## SrB2S4 (R-3), (0001) surface, ending in Sr over 3 S, from the bulk band edges
r²SCAN results
electron affinity: 3.99 eV

## Sc2Te3 (P21/m), (10-2) surface, ending in Te over ScTe, from the bulk band edges
r2SCAN+rVV10 results
electron affinity: 4.79 eV

## Sr₆Y₂Al₄O₁₅ (100) (No. 5), Sr-terminated, with O beneath, from the bulk band edges
HSE results
electron affinity: -2.12 eV

## Bi2MnSe4 (C2/m), (001) surface, ending in Se over Bi, from the bulk band edges
r2SCAN+rVV10 results
electron affinity: 3.85 eV

## KPO₂NH (112̄0) (No. 148), K-terminated, with O beneath, from the bulk band edges
HSE results
electron affinity: -0.31 eV

## defect chalcopyrite ZnGa2Te4 (I-4), (110) surface, ending in half a plane of GaTe2 over Te, from the bulk band edges
r2SCAN+rVV10 results
electron affinity: 4.28 eV

## Ba₂SrBN₃ (100) (No. 123), terminated by a half layer of Ba₂N, with SrBN₂ beneath, from the bulk band edges
r²SCAN results
remark: The ionisation energy lies outside the usual range, so it may be wrong
electron affinity: 0.24 eV

## TiSn₃O₈ (011) (No. 71), terminated by 2 O, with TiSn beneath, from the bulk band edges
r²SCAN results
electron affinity: 5.52 eV